Computed values

When Re substituting for Ga in chalcopyrite copper thiogallate (I-42d) (1-in-8 replacement) is calculated with r2SCAN meta-GGA (remark: doubtful: two programs disagree under PBEsol), the average distance from the impurity site to the 4 nearest atoms is 2.276 Å and the relative change in volume per atom is -0.057 %.